Computed values

aqueous-phase acidic Si–F hydrolysis with H3O⁺ in a Si(SiH3)3–F cluster representing silicon after halogen etching, explicit solvation by 4 further H2O, 1 mol dm⁻³ etchant, by an associative mechanism by ωB97M-V/SMD//B3LYP-D4 (remark: this method missed its lab check; no saddle was found, so a constrained structure stands in for it; probably too high, as the hydronium must stay beside the bond) -> Gibbs energy of the first transition state relative to the separated reactants (Si-O forms, 25 °C) 69.4 kJ/mol
aqueous hydrolysis of the Si–O bond in the Ga silicate model cluster Si(OH)3-OGa(OH)2(H2O) with the assistance of H3PO4, explicit solvation by 3 further H2O, 1 mol dm⁻³ etchant, by an associative mechanism by LC-ωPBE-D3(BJ)/SMD//B3LYP-D4 (remark: this method missed its lab check; includes the metal's uptake of water; the metal may hold too few waters; forms with a further bridge, which can be much lower, were left out) -> Gibbs energy of the first transition state relative to the separated reactants (Si-O forms and 2 H transfers, 25 °C) 48.4 kJ/mol, Gibbs energy of the intermediate relative to the separated reactants (adduct, 25 °C) 25.9 kJ/mol, Gibbs energy of the second transition state relative to the separated reactants (Si-O breaks, 25 °C) 38.7 kJ/mol
aqueous cleavage of the Si-O bond of Si(OH)3-OAl(OH)3⁻ (a cluster model of a silicate of Al) by HF with H3O⁺, associative reaction path, 1 M etchant as a preformed complex, 3 added explicit waters by LC-ωPBE-D3(BJ)/SMD//B3LYP-D4 (remark: this method missed its lab check; includes the metal's uptake of water; the metal may hold too few waters; forms with a further bridge, which can be much lower, were left out) -> Gibbs energy of the first transition state relative to the separated reactants (Si-F forms, 25 °C) 0.8 kJ/mol, Gibbs energy of the first intermediate relative to the separated reactants (adduct, 25 °C) -6.9 kJ/mol, Gibbs energy of the second transition state relative to the separated reactants (2 H transfers, 25 °C) -3.6 kJ/mol
aqueous cleavage of the Si-H bond of Si-H on the dimer of a nine-atom cage cut from Si(100) and capped with H (a cluster model of silicon) by F⁻, explicit solvation by 3 further H2O, 1 mol dm⁻³ etchant, by an associative mechanism by ωB97M-V/C-PCM//B3LYP-D4 (remark: this method missed its lab check) -> Gibbs energy of the first transition state relative to the separated reactants (Si-F forms, 25 °C) 67.4 kJ/mol, Gibbs energy of the intermediate relative to the separated reactants (adduct, 25 °C) 48.8 kJ/mol, Gibbs energy of the second transition state relative to the separated reactants (Si-H breaks and H transfer, 25 °C) 137.1 kJ/mol
the aqueous cleavage of the Ge-O bond of Ge(OH)3-OSiH3 (a cluster model of SiGe's oxide) by acid hydrolysis with H3O⁺, 2 further explicit waters, etchant at 1 mol/L, associative path by r²SCAN-D4/SMD//B3LYP-D4 (remark: this method missed its lab check; in ωB97M-V/SMD it lies below a neighboring minimum, so is no barrier from that side; probably too high, as the hydronium must stay beside the bond) -> Gibbs energy of the first transition state relative to the separated reactants (Ge-O forms and H transfer, 25 °C) 29.9 kJ/mol
the aqueous cleavage of the Ti-O bond of Ti(OH)3-OTi(OH)3 (a cluster model of TiO2) by HO2⁻ (keeping its O-O bond), 3 further explicit waters, etchant at 1 mol/L, a path on which the metal first binds the new group by r²SCAN-D4/SMD//B3LYP-D4 (remark: this method missed its lab check; includes the metal's uptake of water; the metal may hold too few waters; forms with a further bridge, which can be much lower, were left out) -> Gibbs energy of the first transition state relative to the separated reactants (Ti-O forms, 25 °C) -34.1 kJ/mol, Gibbs energy of the first intermediate relative to the separated reactants (with the bond whole and a new group other than water on the metal, 25 °C) -39.3 kJ/mol
aqueous reaction between the OH⁻ anion and SiH(SiH3)F-H (a cluster analogue of silicon) that breaks the Si–H bond, explicit solvation by 3 further H2O, 1 mol dm⁻³ etchant, by an associative mechanism by ωB97M-V/C-PCM//B3LYP-D4 (remark: this method missed its lab check; no saddle was found, so a constrained structure stands in for it) -> Gibbs energy of the first transition state relative to the separated reactants (Si-O forms and H transfer, 25 °C) 33.9 kJ/mol, Gibbs energy of the second transition state relative to the separated reactants (Si-H breaks, 25 °C) 19.3 kJ/mol
Si–Cl bond-breaking reaction of Si(SiH3)3–Cl, a cluster model for Si following halogen-based etching, with OH⁻(aq), explicit solvation by 4 further H2O, 1 mol dm⁻³ etchant, by an associative mechanism by ωB97M-V/C-PCM//B3LYP-D4 (remark: this method missed its lab check; no saddle was found, so a constrained structure stands in for it) -> Gibbs energy of the first transition state relative to the separated reactants (Si-O forms, 25 °C) 31.4 kJ/mol